Calculated properties

Compound & Case & Theory & Remark & Splitting energy into 4-atom + 2-atom adsorbed clusters [eV] \\
\hline
cluster of 6 Ti atoms on a MoTe$_{2}$ monolayer & lowest-energy isomer identified, without surface reaction & r2SCAN+rVV10 & this method missed its lab check; rests on an intact structure that is metastable against reacting with the surface & 2.97 \\
a 6-atom Zn cluster on θ-TaN(0001), with a full layer of NH in the places of the next N & lowest form found, unreacted with the surface & r2SCAN+rVV10 & this method missed its lab check; includes a change of depth between the clusters; a larger cell may hold a lower, longer shape; the program warned about an electronic state; the slab's magnetism may be an artefact; an idealized termination & 1.78 \\